At the rev-vdW-DF2 level, Cu(acac)2 adsorbed on Al-terminated θ-CuAl2(001) precovered with 1.6 acac per nm² (1.83 nm² cell, acac: acetylacetonate) (remark: this method missed its lab check on clean surfaces; the surface itself rearranges; the layer rearranges into a higher form than its reference, and a lower one may exist; it may split as it lands; a bond is so stretched that an adsorbate may be little more than its pieces) shows a change in adsorbate binding energy from the clean surface (positive = weakened, negative = strengthened) of 0.32 eV. According to rev-vdW-DF2, CO on CO-precovered Ir(111) (precoverage 5.8 nm⁻²) (in-plane cell area 1.03 nm²) has a shortest C-Ir distance (adsorbate C, surface Ir) of 1.85 Å and a carbon–oxygen bond length in the adsorbate of 1.16 Å. At the transition-state theory on r²SCAN+rVV10 level, the reaction [C2F3O2]* + HfCl4 → Cl* + [C2F3O2]HfCl3* at a full inhibitor layer of CF3COOH (bound by CF3COOH → C2O2F3* + ½ H2; 6.1 per nm²) on clean (111) facet of Cu (1.48 nm² periodic slab, gas held at 10 Pa) (remark: not checked against measurements; a chelated product may be lower; from a constrained structure, not a true saddle; the top may be a constrained point on the way into the layer; with estimated vibrations) shows a log10(k_−1/s⁻¹) for the reverse step at 250 °C of -2.7. According to DD-r²SCAN, a vacancy of Si in α-quartz SiO2 [P3221] (net spin 0 μB at charge 0 and 1 μB at charge -1, in a metastable form at charge 0) (remark: may be a broken-symmetry spin state; one charge is never the lowest (negative U); such values missed their lab check) has a vertical emission energy for radiative electron capture at charge state 0 of 3.65 eV, a vertical optical transition energy for electron ionization at q = -1 of 7.93 eV, a vertical PL energy, valence band hole captured by the defect at q = -1 of 2.65 eV and a vertical optical ionization energy, hole to the valence band, initial charge state 0 of 6.93 eV. At the DD-r²SCAN level, a vacancy of Hf in monoclinic HfO2 [P21/c] (net spin 0 μB at charge -2 and 1 μB at charge -3, in a metastable form at charge -3) (remark: one charge is never the lowest (negative U); a lower electronic state was found; the carrier changes its orbital on the way; one vibration describes it poorly; such barriers missed their lab check, and real ones can be far lower) shows a nonradiative electron capture barrier in the Marcus approximation, charge state -2 before capture of 0.01 eV. At the rev-vdW-DF2 level, the reaction Co(acac)3* → Co(CH3C(O)CHC(CH2)O)(acac)2* + H* on Co/Si-terminated CoSi(100) (acac: acetylacetonate) (remark: this method missed its lab check) shows an ETS − EIS, with the adsorbed reactant as initial state of 0.73 eV and a TS energy vs. gas-phase reactant of -1.43 eV. According to RPBE//r²SCAN+rVV10, the reaction N-SiH(NMe2)2* + NH2 → N-Si(NMe2)2* + NH3 (hydrogen abstraction by a radical; following N-H* + SiH(NMe2)3 → N-SiH(NMe2)2* + HNMe2; the grafted Si is bonded to one NH of the surface) on β-Si3N4(0001) functionalized with 6.0 NH2 and 6.0 NH per square nanometer (in-plane supercell area of 1.50 nm²) (remark: not checked against measurements) has an overall reaction energy ΔE (isolated reactants → isolated products) of -0.90 eV, an E_rxn at the preferred site among those considered (non-interacting reactants to non-interacting products) of -0.91 eV, an E(adsorbed products before desorption) − E(separated reactants) of -0.90 eV and an energy change on desorption of the product molecule (adsorbed → gas) of 0.00 eV. At the optB88-vdW//rev-vdW-DF2 level, the reaction CO2* → CO* + O* on Al/Ni-terminated NiAl(110) precovered with 8.5 CO per nm² (0.94 nm² cell) (remark: the same calculation in rev-vdW-DF2 missed its lab check on clean surfaces' barriers; the surface itself rearranges) shows an ETS − EIS, with the adsorbed reactant as initial state of 0.86 eV, an ETS − E(separately adsorbed products) of 1.33 eV and a TS energy vs. gas-phase reactant of 0.58 eV. According to rev-vdW-DF2, the reaction acac* → CH3C(O)CHC(CH2)O* + H* on Sc/Si-terminated ScSi(010) (axes c < a < b) (acac: acetylacetonate) (remark: this method missed its lab check; the program warned about an electronic state) has an ETS − EIS, with the adsorbed reactant as initial state of 0.62 eV. At the r²SCAN+rVV10 level, tetragonal (P42/nmc) HfO2 with In on 6.25% of the cation sites and Ta on 6.25% of the cation sites (stress-free, one quasi-random Hf28In2Ta2O64 cell) (remark: this method missed its lab check; the tetragonal cell is distorted, and is tetragonal only on average) shows a tr(ε^S)/3 (static, relative) of 54.5, a lowest principal static κ at fixed strain of 17.9, an intermediate principal static dielectric constant at constant strain of 61.6 and a largest principal static dielectric constant at fixed strain of 83.8. At the r²SCAN+rVV10 level, polar orthorhombic (Pca21) ZrO2 with uncompensated vacancies on 3.12% of the O sites (stress-free, Zr32O62 cell, uniform polarization reversal with oxygen crossing the cation planes, through Pbcm) shows an average volume per cation in the transition-state structure of 32.66 Å3 and a theoretical energy band gap (at the transition state) of 1.86 eV. At the r²SCAN+rVV10 level, one Ru atom on free-standing monolayer GaSe with one Se vacancy in the upper face (remark: not checked against measurements; a trap on the path costs more to leave; from below, a trap on the path costs more to leave; the highest hop lies on one face, not in the crossing; assumes that the spin changes freely; leaving the opening costs more) shows an activation energy for passing through the sheet from above, starting from the landing site of 3.00 eV and a penetration barrier from below, relative to the landing site of 0.09 eV. At the r²SCAN+rVV10 level, Ti-doped antipolar orthorhombic Pbca Hf0.5Zr0.5O2 with 6.25% of the cation sites occupied by Ti (εxx = εyy = +2% referred to the polar phase's (111) plane, this phase's own lowest-energy orientation, one SQS realization, Hf15Zr15Ti2O64) (remark: not checked against measurements) shows a theoretical energy band gap (counting any defect levels) of 3.26 eV. According to r²SCAN+rVV10, a surface Ru atom (bonded to 6 Al and 4 Ru, and to O of the adsorbate; level with the adsorbate-free surface's top heavy atom) beside intact adsorbed CF3COOH on bare (110) face of RuAl (adsorbate coverage of 1.00 per nm²) has a length of the shortest ruthenium–aluminum bond of 2.52 Å, a longest Ru–Al bond of 2.67 Å, a shortest Ru-Ru bond distance of 2.90 Å, a length of the longest ruthenium–ruthenium bond of 2.99 Å and a distance from surface Ru to the bonded O atom of the adsorbate of 2.25 Å. According to HSE, a C atom occupying a Bi lattice site in rhombohedral dibismuth tritelluride [R-3m, rhombohedral] (each chemical potential set to the energy per atom of the pure element) (remark: not checked against measurements) has an E_form (EF at midgap) of 4.83 eV, a most stable charge state with the Fermi level at midgap of 0.00 e, a charge-state +3 formation energy (EF at the VB maximum) of 4.75 eV, a charge-state +1 formation energy (EF at the VB maximum) of 4.80 eV, a charge-state 0 formation energy (EF at the VB maximum) of 4.83 eV and a charge-state -1 formation energy (EF at the VB maximum) of 5.55 eV. According to RPBE//rev-vdW-DF2, H2O* on Rh(211) (remark: the same calculation in rev-vdW-DF2 missed its lab check) has an E_ads (negative if bound) of -0.23 eV. According to GGA-PBEsol, a single Rh adatom at a close-packed step of Ta(110) (remark: the same calculation in r2SCAN+rVV10 missed its lab check on metal adatoms) has an adatom binding energy at the foot of the step, relative to the free atom (negative if bound) of -7.931 eV. According to GGA-PBEsol, polar orthorhombic (Pca21) HfO2 with Ti on 12.5% of the cation sites ((001) film at +2% biaxial strain, one quasi-random Hf28Ti4O64 cell, single domain, axis 1 the long one and 3 along the polarization as counted from fluorite) (remark: not checked against measurements) has a piezoelectric constant e33 of -2.82 C m⁻², a piezoelectric constant e31 of -5.44 C m⁻², a piezoelectric constant e32 of -3.07 C m⁻², a piezoelectric constant e15 of -0.86 C m⁻² and a piezoelectric constant e24 of 0.39 C m⁻². At the DFT-LDA level, tetragonal (P42/nmc) ZrO2 with Ca on 3.12% of the cation sites and compensating vacancies on 1.56% of the O sites (clamped to the polar phase's (111) plane at +3% biaxial strain, in its own lowest orientation, one quasi-random Zr31CaO63 cell) (remark: the same calculation in r2SCAN+rVV10 missed its lab check; the tetragonal cell is distorted, and is tetragonal only on average; linear only in small fields) shows a tr(ε^S)/3 (static, relative) of 34.3, a static κ normal to the film at fixed strain, fourfold axis about 55° off the film normal of 25.9, a lowest principal static κ at fixed strain of 21.6, an intermediate principal static dielectric constant at constant strain of 34.8 and a largest principal static dielectric constant at fixed strain of 46.5. At the transition-state theory on optB88-vdW//r²SCAN+rVV10 (no better than guessing on published processes) level, the initial uptake of tetrakis(dimethylamido)hafnium with no inhibitor on bare W(110) versus amorphous TiO2 with 4.1 OH per nm² (precursor at 10 Pa) (remark: r2SCAN+rVV10 missed its lab check on sticking probabilities; first steps on ideal surfaces, not a film's selectivity; one patch of a glass that a learned potential made; this approach missed its lab check on selectivity; uptake on W(110) may be too high) shows a log10 of the ratio of the uptake rate on W(110) to that on TiO2 at 150 °C of 0.0, a log10 of the ratio of the uptake rate on W(110) to that on TiO2 at 250 °C of 0.0 and a log10 of the ratio of the uptake rate on W(110) to that on TiO2 at 350 °C of 0.0. At the r²SCAN level, H_i near the a-HfO2/a-SiO2 interface (on the a-HfO2 side, 5.5 Å from interface 2, bonds: 1 O at charge +2, 3 Hf at charge -1) (remark: one site in one model; one charge is only metastable; the glass itself may hold the carrier; the H stays a proton, with its electrons on the stack's own atoms; the same calculation in HSE06 missed its lab check) shows a +1/0 trap level above the valence band edge of amorphous HfO2 of 5.10 eV. At the r²SCAN+rVV10 level, the reaction Ru(chd)(CO)3 → Ru(chd)(CO)2* + CO (Ru(chd)(CO)3 = tricarbonyl(1,3-cyclohexadiene)ruthenium) on hydroxylated monoclinic ZrO2(-111) facet bearing 4.5 bridging OH groups per square nanometer (A = 1.33 nm² per cell) (remark: this method missed its lab check on barriers) shows an Ea from the adsorbed state of 1.33 eV and an energy of the transition state with respect to the separated reactants of 0.43 eV. At the LC-ωPBE + transition-state theory with a kT/h prefactor level, an N dangling bond (backed by two Si) near the interface of Si3N4 on Si(001) (3.1 Å into the amorphous Si3N4 from interface 1, total charge 0, reaction: N• + H2 → N-H + H) (remark: one path at one site in one model; the products have a lower arrangement; not checked against measurements) shows a log10(k_rev/s⁻¹) with zero-point energy correction at 125 °C of 4.0 and a log10(k_rev/s⁻¹) with zero-point energy correction at 400 °C of 7.8. According to r²SCAN+rVV10, the reaction O-H* + MoO2Cl2 → O-MoO2Cl* + HCl (first ligand exchange) on TiN(111), with a full layer of O in the places of the next N, and H on one O in three (A = 0.93 nm² per surface cell) (remark: not checked against measurements; the path was followed in a higher electronic state) has an adsorption energy before reaction (negative if bound) of -1.23 eV. According to r²SCAN + Boltzmann transport with a constant mean free path, BaAg [Pnma] (r2SCAN structure, axes b < c < a) (remark: not checked against measurements) has a three-axis average of the transverse orbital MR at a field-mean free path product of 100 T nm of 2.8 %, a three-axis average of the transverse orbital MR at a field-mean free path product of 1000 T nm of 84 %, a relative resistivity change from orbital motion in a longitudinal magnetic field, averaged over three axes at Bℓ = 100 T nm of 1.7 % and a relative resistivity change from orbital motion in a longitudinal magnetic field, averaged over three axes at Bℓ = 1000 T nm of 33 %. According to CCSD(T)//ωB97X-D3(BJ), the reaction HCNH(g) + e⁻ → HCN⁺(g) + H(g) + 2e⁻ (parent molecule: iminomethyl radical) (remark: not checked against measurements) has a thermodynamic threshold energy at 0 K of 14.26 eV. At the r²SCAN level, the complex formed by a H interstitial and a N atom occupying an O lattice site in corundum (aluminum(III) oxide) (charge 0, atom: Al with 5 O at 1.85 to 2.02 Å and 1 N at 1.88 Å, 1.9 Å from the defect) shows a ground-state Bader charge of Al of 2.50 e and a Bader charge difference Δq of Al (defective minus pristine crystal) of -0.01 e. At the optB88-vdW//rev-vdW-DF2 level, the H-transfer step from adsorbed CH3C(C)CHCCH3 to the Ru(0001) surface, CH3C(C)CHCCH3* → CH3C(C)CHCCH2* + H* (remark: not checked against measurements) shows a surface reaction energy ΔE, each adsorbate in its own cell of -0.22 eV. According to GGA-PBEsol, a periodically ordered alloy containing 1 Mg_Ga per 8 Ga lattice sites in GaAs (gallium monoarsenide) [F-43m, cubic] (cell formula Ga7MgAs8, SG F-43m, charge 0, shear plane (111), shear direction [11-2], other σij = 0) (remark: not checked against measurements; earlier instabilities weren't tested) has an ideal shear strength τ_max (first peak of true stress vs. strain) of 3.83 GPa, an engineering shear strain at peak shear stress of 26.2 % and a relative change in ideal shear strength τ_max vs. the pure host of -24.0 %. According to B3LYP-D4/C-PCM with no outer waters, [Hf(C5H7O2)(OH)3(H2O)](aq) (distorted octahedral, singlet, ligand bound by 2 carbonyl O; ligand, in any protonation state: acetylacetonate) has a bond length r(O-H) at the H bearing the most positive charge of 0.971 Å, a vibrational ZPE of 449.1 kJ mol⁻¹ and a coordination number of hafnium of 6. According to r²SCAN+rVV10, the reaction Hf(NMe2)4 → C8H23HfN4* + H* (by C-H scission; Hf(NMe2)4 = tetrakis(dimethylamido)hafnium) at a full inhibitor layer of butanethiol (bound by BuSH → C4H9S* + ½ H2; 5.4 per nm²) on bare Pt(111) (1.67 nm² cell) (remark: a surface atom is drawn up, over an unknown barrier; an unconfirmed saddle) has a transition-state Bader charge of the reacting Pt atom of 0.10 e, a transition-state Bader charge of the reacting C atom of 0.49 e and a transition-state Bader charge of the reacting H atom of -0.08 e. According to transition-state theory on ωB97M(2)//PBE0-D3(BJ), the gas-phase reaction ZrBr4 + H2O → ZrBr3(OH) + HBr (remark: not checked against measurements; the barrier from the reactants' complex may be much higher) has a log10 of the reaction frequency per molecule (s⁻¹) in 100 Pa of co-reactant at 200 °C of 0.6, a log10 of the reaction frequency per molecule (s⁻¹) in 100 Pa of co-reactant at 300 °C of 1.1 and a log10 of the reaction frequency per molecule (s⁻¹) in 100 Pa of co-reactant at 400 °C of 1.5.